Computed values

Co₂MoTi₃Si₃ (Amm2) | HSEsol+SOC | DOS near E_F (about ±0.2 eV): 0.373 states/eV per atom
Cr3Au5 (Cmmm), +3% biaxial strain in the (001) plane | DFT-r2SCAN (remark: not the ground state) | DOS near E_F (about ±0.2 eV): 0.476 states/eV per atom | spin polarization near the Fermi level: 33.57 % | maximum local spin moment: 3.947 μ_B
TiB₃ (R3̄m) | DFT (LDA) | DOS near E_F (about ±0.2 eV): 0.293 states/eV per atom
Bi₃In₂Sb (P6̄m2), under uniaxial strain of -3% in the [0001] direction | DFT-PBEsol (remark: doubtful: the k-mesh, or the interpolation on it, may be too coarse) | DOS near E_F (about ±0.2 eV): 0.492 states/eV per atom | strain-induced change in total energy: 8.626 meV/atom | uniaxial stress (tension positive): -3.620 GPa